Computed values

When TiNbAlC (space group P-3m1) is calculated with r2SCAN meta-GGA, the a is 3.079 angstrom and the lattice constant c is 13.86 angstrom.

When a Pt-for-Ca substitution (PtCa) in CaGeO₃ perovskite (space group Pnma, #62) (sublattice concentration 1/8) is calculated with HSE06 hybrid DFT, the a is 5.261 angstrom, the b-axis length is 7.449 angstrom, the lattice constant c is 5.260 angstrom, the average distance from the impurity site to the 8 nearest atoms is 2.484 angstrom and the relative change in volume per atom is -0.246 %.